First-principles data

PBE gives O4 Ta1 Ti1 (Cmmm, no. 65) a mean density of states in a window of roughly ±0.2 eV centred on E$_{F}$ of 0.524 states/eV per atom, a DOS spin polarization near E$_{F}$ of 58.06 % and a largest atomic spin magnetic moment of 0.504 μ_B.
PET-OMAD-S (machine-learned potential) gives C1 Ge1 Pb1 Si1 (R3m, no. 160) a mean atomic volume of 20 A^3/atom.
LDA gives rock-salt ZnO a theoretical smallest direct gap of 2.734 eV. As measured, ZnO (wurtzite, P63mc) has a band gap of 3.37 eV.
PBEsol gives ordered Sn$_{0.5}$Si$_{0.5}$O$_{2}$ (Cmmm, no. 65) (uniaxial strain ε = -0.5% along [001]) an E$_{strained}$ − E$_{unstrained}$ of 0.312 meV atom⁻¹ and a uniaxial stress σ (positive in tension) of -1.884 GPa.
LDA gives ordered Ge$_{0.5}$Si$_{0.5}$SSe (C2, no. 5) (uniaxial strain ε = +0.5% along [001]) a CBM effective mass of 0.49 m_e.
PBEsol gives ordered Ga$_{0.5}$Al$_{0.5}$N (Cm, no. 8) a theoretical smallest direct gap of 2.968 eV.
r2SCAN gives a two-dimensional (2D) nanosheet of Cu1 F2 (in the unit cell of AgF$_{2}$) an electron affinity (EA) of 6.9 eV.
PBEsol gives Fe3 In1 O6 (R3, no. 146) (under biaxial strain of +1% in the (0001) plane) a mean atomic volume of 11 A^3/atom.